Simulation summary

With r2SCAN with independent particles and HSE06's gap, where absorption reaches 1 per μm, we obtain for half-Heusler lithium zinc phosphide (gap: HSE06, wavelength: 589, thickness: 500) (remark: by direct transitions alone, 0.73 eV above the indirect gap) a photon energy at α = 1 × 10⁴ cm⁻¹ of 2.62 eV.